First-principles data

| Formula | Space group | System | Theory | Remark | Result |
|---|---|---|---|---|---|
| reaction ZrHCl(g) → ZrCl(g) + H(g) | - | - | r2SCAN-D4//ωB97X-D3(BJ) | not checked against measurements; a ground state's spin is unsure | bond dissociation energy at 0 K 2.97 eV |
| a-SiO2 with an OH site density of 4.1 sites/nm² | - | reaction O-H* + HfCp(NMe2)3 → O-Hf(C5H5)(NMe2)2* + HNMe2 (HfCp(NMe2)3 = (cyclopentadienyl)tris(dimethylamido)hafnium) at a full inhibitor layer of 2,2,6,6-tetramethyl-3,5-heptanedione (enol) (bound by Hthd + OH* → C11H19O2* + H2O; 1.4 per nm²), less one molecule per cell,, 1.45 nm² slab cell, gas phase at 10 Pa | transition-state theory on optB88-vdW//r2SCAN+rVV10 | not checked against measurements; from a constrained structure, not a true saddle; one patch of a glass that a learned potential made; the slab has a lower form; with estimated vibrations | lg(r_net / s⁻¹) per site, competing pathways excluded, T = 150 °C 4.1; lg(r_net / s⁻¹) per site, competing pathways excluded, T = 250 °C 4.1; lg(r_net / s⁻¹) per site, competing pathways excluded, T = 350 °C 3.8 |
| amorphous 2:1:3 indium-gallium-zinc oxide | - | O atom (bonded to 2 In and 2 Zn; 2.32 Å from the defect) at interstitial H (charge -1; as a hydroxyl; nearest metals Zn at 2.4 Å, Zn at 2.6 Å, In at 2.7 Å, In at 2.7 Å and Zn at 2.8 Å) | HSE06 on r2SCAN geometries | such values missed their lab check; a learned potential made the glass; it may ionize in a larger cell; metals trap two of the electrons, and in HSE06 such forms are almost never as stable as charge +1; includes a lasting rearrangement of the glass | ¹⁷O C_Q 2.75 MHz |
| substitutional S on the Hf site in freestanding 1T-HfS2 monolayer | - | - | dielectric-dependent range-separated hybrid r2SCAN | no stable state was found at the charge between them; such values missed their lab check | transition level (0/2+) above Ev 0.30 eV; transition level (0/2+) below Ec 2.75 eV; CTL (+2/0) w.r.t. vacuum -7.19 eV |
| amorphous 5:1:3 indium-gallium-zinc oxide | - | In atom (bonded to 6 O; 3.02 Å from the defect) at interstitial H (charge +1; as a hydroxyl; nearest metals In at 2.5 Å, In at 2.6 Å, In at 2.7 Å, In at 2.7 Å and In at 3.0 Å) | HSE06 on r2SCAN geometries | such values missed their lab check, which had only other elements; a learned potential made the glass | C_Q (e²qQ/h) of ¹¹⁵In 126 MHz |
| wurtzite AlN | #186 | Ag-on-Al substitution (Ag_Al), energetically preferred configuration in each charge state | HSE | not checked against measurements | lowest eigenvalue of the elastic dipole tensor in charge state -2, with the Fermi level at the VBM (positive for lattice expansion) 2.9 eV; intermediate principal value of the elastic dipole tensor (positive = expansive) for charge state -2, Fermi level at the VBM 22.4 eV; largest principal elastic dipole component, q = -2, Fermi level referenced to and set at the VBM (positive sign for lattice dilation) 22.4 eV |
| gaseous SnBr2I | - | name: dibromoiodotin | ωB97M-V without VV10//ωB97X-D3(BJ) | - | electric dipole moment 1.60 D |
| indium zinc oxide (amorphous, 1 In per 1 Zn) | - | O atom (bonded to 3 In and 1 Zn; 3.12 Å from the defect) at an O vacancy (charge 0; the missing O was bonded to 2 In and 1 Zn; nearest metals In at 1.7 Å, Zn at 1.7 Å, In at 1.8 Å, Zn at 3.4 Å and Zn at 3.5 Å) | LAK on r2SCAN geometries | such values missed their lab check; a learned potential made the glass; the sign means little, as η is near 1 | ¹⁷O C_Q -2.05 MHz |
| SrSnO3 (perovskite) | - | P21/m phase, (001) film, biaxial strain of -1%, a ≤ b in pseudocubic notation | GGA-PBEsol | not checked against measurements | a 4.004 angstrom; cell length b 4.004 angstrom; unit-cell edge length c 4.079 angstrom; Vf.u. 65.39 Å^3; avg. ∠M–X–M (X = anion linking MX₆ octahedra) 155.7 degrees; largest cell-angle deviation Δθ_max from 90° 0.2 degrees |
| gas-phase dissociative ionization e⁻ + nPr → C2H4⁺ + CH3 + 2 e⁻ | - | parent molecule: propyl radical | CCSD(T)//ωB97X-D3(BJ) | not checked against measurements | thermodynamic threshold energy at 0 K 11.41 eV |
| am-InGaZnO4 | - | O atom (bonded to 3 In and 1 Zn; 3.44 Å from the defect) at interstitial H (charge +1; as a hydroxyl; nearest metals Ga at 2.5 Å, In at 2.6 Å, In at 2.7 Å, In at 2.9 Å and Ga at 2.9 Å) | HSE06 on r2SCAN geometries | such values missed their lab check; a learned potential made the glass; includes a lasting rearrangement of the glass | ¹⁷O C_Q -1.45 MHz |
| Cu substituting for Co at the Σ5 (310)[001] symmetric tilt grain boundary in fluorite CoSi2 | - | most stable site, one solute atom per 0.89 nm² | r²SCAN | - | distance between the copper solute and its closest silicon neighbor 2.42 angstrom; distance between the copper solute and its closest cobalt neighbor 2.51 angstrom; Bader partial charge of the Cu impurity atom -0.02 e; Voronoi polyhedral volume of the Cu solute atom 13.6 Å^3 |
| dissociation of Ir(acac)2* into Ir(CH3C(O)CC(CH3)O)(acac)* and H* on the Ir(111) surface | - | acac: acetylacetonate | harmonic transition-state theory on RPBE//rev-vdW-DF2 | - | log10(kf/s⁻¹) at 200 °C 2.8; log10(kf/s⁻¹) at 300 °C 4.4; log10(kf/s⁻¹) at 400 °C 5.5; common logarithm of the rate constant of the back reaction in s⁻¹ per site, at 300 °C and unit coverages -1.4 |
| Zr-doped Σ7 (21-30)[0001] symmetric tilt grain boundary of hcp Ru | - | solute concentration at the boundary of 1 atom/0.61 nm² | GGA-PBEsol | only its sign in r2SCAN was checked against measurements; the host has moments that may be an artifact | solute-induced change in the work of separation per solute atom in the Rice-Wang model, lowest-energy site on either fracture surface (negative = embrittling) -0.04 eV |
| amorphous HfO2 with 6.7 OH per nm² | - | reaction O-H* + HfCp(NMe2)3 → O-Hf(C5H5)(NMe2)2* + HNMe2 (HfCp(NMe2)3 = (cyclopentadienyl)tris(dimethylamido)hafnium) at a full inhibitor layer of butanoic acid (bound by nPrCOOH + OH* → C4H7O2* + H2O; 5.0 per nm²), 1.19 nm² cell | HSE06-D3(BJ)//r2SCAN+rVV10 | not checked against measurements; from a constrained structure, not a true saddle; one patch of a glass that a learned potential made | TS energy relative to separated reactants 8.19 eV; ΔE‡ (from the adsorbed state) 8.96 eV; shift of the transition-state energy by the inhibitor, inhibited less uninhibited surface, each at its best site 9.94 eV |
| H3PO4-facilitated water attack on cluster-modeled SiO2 (Si(OSiH3)2Cl-OSiH3) with Si-O bond rupture in an aqueous medium | - | 3 additional explicit water molecules, 1 M etchant, associative mechanism | ωB97M-V/C-PCM//B3LYP-D4 | this method missed its lab check | free energy of activation ΔG_act (25 °C, max. rise from reactants or any prior minimum) 91.0 kJ mol⁻¹; base-10 logarithm of the per-bond Eyring rate in s⁻¹ at 25 °C and an etchant concentration of 1 mol L⁻¹ -3.1 |
| gaseous Ta(NH2)2 | - | name: diamidotantalum | r2SCAN-D4//ωB97X-D3(BJ) | not checked against measurements; a ground state's spin is unsure | IP_ad 6.21 eV |
| amorphous In-Ga-Zn oxide (In:Ga:Zn = 1:4:1) | - | O atom (bonded to 1 In, 1 Ga and 1 Zn at 1.87 to 2.21 Å), defect-free, quenched sample 1 | HSE06 on r2SCAN geometries | such values missed their lab check; a learned potential made the glass | ¹⁷O C_Q 4.75 MHz |
| N on O's site in amorphous In-Ga oxide (In:Ga = 2:1) | - | at an O site originally bonded to Ga at 1.83 Å, In at 2.03 Å, In at 2.11 Å | HISS | a learned potential made the glass; not checked against measurements, and a related check on crystals missed; one site in one model | reaction energy Er for occupying the vacant O site from ½N2 (charge state going from 0 to -1, electron chemical potential at the CBM, negative if downhill) 0.28 eV; reaction energy Er for occupying the vacant O site from ½N2 (charge state going from +2 to -1, electron chemical potential at the CBM, negative if downhill) 0.13 eV |
| Pt(111) slab with a NH2 adsorbate layer | - | lateral cell area: 1.29 nm² | rev-vdW-DF2 | the surface itself rearranges; at best metastable in rev-vdW-DF2 | work function at a coverage of 14.0 per nm² 4.06 eV; average net Bader charge on each adsorbate at 14.0 nm^-2 -0.23 e |
| indium zinc oxide (amorphous, 2 In per 1 Zn) | - | O atom (bonded to 2 In and 1 Zn; to 3 In and 1 Zn without the defect; 3.06 Å from the defect) at interstitial H (charge -1; as a hydroxyl; nearest metals Zn at 2.5 Å, Zn at 2.6 Å, In at 2.6 Å, In at 2.6 Å and In at 2.8 Å) | LAK on r2SCAN geometries | such values missed their lab check; a learned potential made the glass; it may ionize in a larger cell; metals trap two of the electrons, and in HSE06 such forms are almost never as stable as charge +1; includes a lasting rearrangement of the glass | ¹⁷O C_Q 2.40 MHz |
| intermetallic Ni5Al3 | #65 | Ni content 0.2 at.% above stoichiometry, b axis longer than a | r2SCAN + transition-state theory with r2SCAN vibrations | this method missed its lab check on diffusion in compounds; a lower path may exist | Arrhenius activation energy of the a-axis net-transport diffusion coefficient (not the tracer one) of Ni at 300 °C 2.67 eV; log10 D_Ni (cm²/s) at 100 °C, ∥ a, net transport, not tracer -37.0; log10 D_Ni (cm²/s) at 300 °C, ∥ a, net transport, not tracer -24.4; log10 D_Ni (cm²/s) at 400 °C, ∥ a, net transport, not tracer -20.9; a-axis diffusion prefactor D0 for net transport of nickel, not tracer 0.1 cm²/s; activation volume for net-transport (non-tracer) diffusion of Ni along the a axis 0.78 atomic volumes |
| Cu3Au-type TiZn3 | - | - | rev-vdW-DF2 | not checked against measurements | E_form -0.21 eV/atom |
| surface-bound N(CH3)2 on the mixed Al/Rh-terminated (110) plane of RhAl | - | lateral cell area: 1.01 nm² | rev-vdW-DF2 | not checked against measurements | average formation energy per adsorbate at a coverage of 1.0 nm⁻², relative to gas-phase CH4, NH3 and H2 1.35 eV; average formation energy per adsorbate at a coverage of 2.0 nm⁻², relative to gas-phase CH4, NH3 and H2 1.30 eV; average formation energy per adsorbate at a coverage of 3.0 nm⁻², relative to gas-phase CH4, NH3 and H2 1.33 eV; average formation energy per adsorbate at a coverage of 4.0 nm⁻², relative to gas-phase CH4, NH3 and H2 1.31 eV; average formation energy per adsorbate at a coverage of 4.9 nm⁻², relative to gas-phase CH4, NH3 and H2 1.67 eV; average formation energy per adsorbate at a coverage of 5.9 nm⁻², relative to gas-phase CH4, NH3 and H2 1.99 eV |
| V_O near the Al2O3/GaN(0001) interface | - | depth 0.8 Å in the amorphous Al2O3 from interface 1 (Ga-polar (0001) GaN/a-Al2O3), site with 2 Al and 1 Ga neighbours | HSE | one site in one model; a metastable level; this method missed its lab check | energy of the +1/0 transition level relative to the valence-band edge of GaN 1.82 eV; depth of the (+1/0) level below the GaN conduction band minimum 1.39 eV; +1/0 trap level above the valence band edge of amorphous Al2O3 2.33 eV; separation between the amorphous Al2O3 conduction-band edge and the +1/0 trap level, EC − Et 3.11 eV |
| reaction Ga(O)H(g) + e⁻ → GaO⁺(g) + H(g) + 2e⁻ | - | - | ωB97M-V//ωB97X-D3(BJ) | not checked against measurements; unsure, as CCSD(T) disagrees | thermodynamic threshold energy at 0 K 12.74 eV |
| the reaction CHNH2* → NH2* + CH* on Si-terminated C54-TiSi2(111) | - | - | optB88-vdW//rev-vdW-DF2 | not checked against measurements | reaction energy with each species adsorbed separately -0.86 eV |
| hexagonal GaN | - | Ca-on-Ga substitution (Ca_Ga), defects of charge -1, no scattering by free electrons or holes, mean over crystal directions | PBEsol (partly with r2SCAN force constants) + T-matrix and Boltzmann transport | the same calculation in r2SCAN missed its lab check on dopants that give free carriers; the defect's scattering is probably a little low | kL (300 K, defect conc. 1e17 cm⁻³) 224 W/mK; phonon heat conductivity for 1 × 10¹⁸ defects per cubic centimetre at room temperature 222 W/mK; lattice heat conductivity for 1 × 10¹⁹ defects per cubic centimeter at room temperature 204 W/mK; lattice thermal conductivity (LTC) with 1 × 10^20 defects/cm^3 at room temperature 129 W/mK; kL (300 K, defect conc. 1e21 cm⁻³) 45.0 W/mK |
| gaseous MoOCl3⁻ | - | triplet, anion of: trichlorooxomolybdenum | PBE0-D3(BJ)//ωB97X-D3(BJ) | the singlet is spin-contaminated, so the true gap is probably about twice this | triplet-to-singlet electronic energy change 0.28 eV |
| reaction Cu(hfac)2* → Cu(CF3C(O)CC(CF3)O)(hfac)* + H* on Al-terminated θ-CuAl2(001) precovered with 0.5 hfac per nm² | - | 1.83 nm² cell, hfac: hexafluoroacetylacetonate | RPBE//rev-vdW-DF2 | the surface itself rearranges | energy of the activated complex relative to the reactant in the gas phase -0.13 eV; ΔEa,app (covered − clean), with gas-phase reference states 0.82 eV |
| c-Si | - | Pt–C defect pair (Pt_Si–C_i), charge +1, spin 1/2, about Cs symmetry, nucleus: Pt with 5 Si at 2.40 to 2.68 Å, part of the defect, 3.6 Å from the atom with the most spin | HSE | - | integrated spin magnetization in the atom's Voronoi volume 0.004 electrons; PAW-sphere p spin population of the atom 0.001 electrons; atomic d spin population ρd (PAW sphere) -0.006 electrons |
| bare Mo(110) | - | W atom (in F5W; bonded to 5 F, and to 2 Mo of the surface) of the adsorbed product of the step WF6 → WF5* + F*, coverage 0.89 per nm² | PBEsol ΔSCF on r2SCAN+rVV10 geometries | its lab check passed, but had no case like this; its calibration, in a metal, may not carry over; the product may have lower forms; less sure for a transition metal in a compound | W 4f7/2 binding energy (referenced to the Fermi level, calibrated to one measured line) 32.78 eV |